First-principles data

W₂Se₃Te (space group P3m1, trigonal), neutral vacant Se site (Va_Se) (site 1 of 3), periodic cell with 24 atoms by rev-vdW-DF2 => mean radial displacement of the defect's first coordination shell (positive outward) -0.078 Å, max. displacement of host atoms 0.095 Å
Li₁₁Mg (space group P6̄m2, hexagonal), neutral vacant Li site (Va_Li) (site 2 of 6), periodic cell with 48 atoms by DFT-PBEsol => mean radial displacement of the defect's first coordination shell (positive outward) 0.017 Å, max. displacement of host atoms 0.951 Å
RuCoAl₂ (space group Fm3̄m, cubic), neutral Al on the Ru site (Al_Ru), periodic cell with 32 atoms by DFT-PBEsol => mean radial displacement of the defect's first coordination shell (positive outward) 0.089 Å, max. displacement of host atoms 0.089 Å
ZrHf₃O₈ (space group Pmmm, orthorhombic), neutral vacant O site (Va_O) (site 4 of 4), periodic cell with 24 atoms by DFT-PBEsol => mean radial displacement of the defect's first coordination shell (positive outward) 0.014 Å, max. displacement of host atoms 0.120 Å
Cu2InGaO4 (space group Pmma), neutral Cu vacancy (site 2 of 2), 32-atom cell by DFT-r2SCAN => mean radial displacement of the defect's first coordination shell (positive outward) 0.067 Å, max. displacement of host atoms 0.067 Å
YCoGa₅ (space group P4/mmm, tetragonal), neutral Ga on the Y site (Ga_Y), periodic cell with 28 atoms by DFT-PBE => mean radial displacement of the defect's first coordination shell (positive outward) -0.050 Å, max. displacement of host atoms 0.075 Å
HfTi₃O₈ (space group Pm, monoclinic), neutral vacant O site (Va_O) (site 8 of 8), periodic cell with 24 atoms by DFT (LDA) => mean radial displacement of the defect's first coordination shell (positive outward) -0.044 Å, max. displacement of host atoms 0.369 Å
beta-bismuth(I) iodide, neutral vacant Bi site (Va_Bi) (5-fold site), periodic cell with 24 atoms by PBE+D3(BJ) => mean radial displacement of the defect's first coordination shell (positive outward) -0.116 Å, max. displacement of host atoms 1.280 Å
ScNbInC (space group P6̄m2, hexagonal), neutral vacant In site (Va_In) (next to 6 In and 6 Sc), periodic cell with 32 atoms by DFT-PBEsol => mean radial displacement of the defect's first coordination shell (positive outward) 0.007 Å, max. displacement of host atoms 0.035 Å
AlIn₃NSb₃ (space group R3m, rhombohedral), neutral In on the Al site (In_Al), biaxially strained by +1.2% in the (0001) plane (ordered-cell indices), supercell of 32 atoms by DFT-PBEsol (remark: doubtful: the result may have an error that comes from the set-up or the analysis) => mean radial displacement of the defect's first coordination shell (positive outward) 0.075 Å
tungsten sulfide selenide (space group P6̄m2, hexagonal), neutral vacant W site (Va_W) (next to 6 S), periodic cell with 24 atoms by PBE+D3(BJ) => mean radial displacement of the defect's first coordination shell (positive outward) 0.023 Å, max. displacement of host atoms 0.081 Å
MoSiC₂ (space group P3m1, trigonal), neutral vacant Si site (Va_Si) (site 2 of 2), periodic cell with 32 atoms by DFT-r2SCAN => mean radial displacement of the defect's first coordination shell (positive outward) 0.272 Å, max. displacement of host atoms 0.306 Å
In₂AlSb₃ (space group P3m1, trigonal), neutral vacant Sb site (Va_Sb) (next to 3 Al and 1 In), periodic cell with 24 atoms by DFT-PBEsol => mean radial displacement of the defect's first coordination shell (positive outward) -0.379 Å, max. displacement of host atoms 1.399 Å
AgInCr₄Se₈ (space group F4̄3m, cubic), neutral Ag on the Cr site (Ag_Cr), periodic cell with 28 atoms by DFT-PBEsol => mean radial displacement of the defect's first coordination shell (positive outward) 0.138 Å, max. displacement of host atoms 0.216 Å
ScInN₂ (space group P6̄m2, hexagonal), neutral In on the Sc site (In_Sc), periodic cell with 32 atoms by DFT-PBEsol => mean radial displacement of the defect's first coordination shell (positive outward) 0.041 Å, max. displacement of host atoms 0.048 Å
CoNi2Si6 (space group Immm), neutral Si-on-Ni antisite, 36-atom cell by DFT-PBEsol => mean radial displacement of the defect's first coordination shell (positive outward) 0.096 Å, max. displacement of host atoms 0.108 Å
titanium(IV) oxide-II (space group Pbcn, orthorhombic), neutral vacant Ti site (Va_Ti), periodic cell with 24 atoms by DFT-PBEsol => mean radial displacement of the defect's first coordination shell (positive outward) 0.155 Å, max. displacement of host atoms 0.291 Å
WMo₃Se₈ (space group P6̄m2, hexagonal), neutral Se on the Mo site (Se_Mo) (site 2 of 2), periodic cell with 36 atoms by PBE+D3(BJ) => mean radial displacement of the defect's first coordination shell (positive outward) 0.141 Å, max. displacement of host atoms 0.192 Å
SnSi₇ (space group P4̄3m, cubic), neutral Sn on the Si site (Sn_Si) (next to 4 Si), periodic cell with 32 atoms by DFT-PBE => mean radial displacement of the defect's first coordination shell (positive outward) 0.183 Å, max. displacement of host atoms 0.183 Å
monoclinic zirconium(IV) oxide, neutral vacant O site (Va_O) (4-fold site), periodic cell with 24 atoms by DFT-PBE => mean radial displacement of the defect's first coordination shell (positive outward) 0.004 Å, max. displacement of host atoms 0.073 Å
Sb6SeTe8 (space group P1), neutral Sb vacancy (site 1 of 6), 30-atom cell by DFT-PBE => mean radial displacement of the defect's first coordination shell (positive outward) 0.002 Å, max. displacement of host atoms 0.210 Å
lanthanum gallium oxide (space group Imma, orthorhombic), neutral Ga on the La site (Ga_La), periodic cell with 30 atoms by DFT-PBEsol => mean radial displacement of the defect's first coordination shell (positive outward) -0.365 Å, max. displacement of host atoms 0.581 Å
indium monoantimonide, neutral vacant Sb site (Va_Sb), periodic cell with 32 atoms by DFT-r2SCAN => mean radial displacement of the defect's first coordination shell (positive outward) -0.349 Å, max. displacement of host atoms 0.349 Å
HfSn₃O₈ (space group P2/m, monoclinic), neutral Hf on the Sn site (Hf_Sn) (site 2 of 2), periodic cell with 24 atoms by DFT-PBE => mean radial displacement of the defect's first coordination shell (positive outward) -0.002 Å, max. displacement of host atoms 0.016 Å